Calculated properties

With r2SCAN meta-GGA, we obtain for Ca1 O5 Ti2 [#55] (at T = 600 K) a frequency below which phonons contribute 50% of κ_L in 100 nm grains of 90 cm-1 and a frequency below which phonons contribute 90% of κ_L in 100 nm grains of 404 cm-1.

Calculations on Bi1 Ir1 Zr1 [#216] (at T = 300 K) with r2SCAN meta-GGA yield a third-order force as a percentage of the second-order force for classical thermal displacements of 13, a four-phonon percentage of the total scattering rate of heat-carrying phonons of 4 and a coherence contribution to lattice thermal conductivity in percent of 0.00.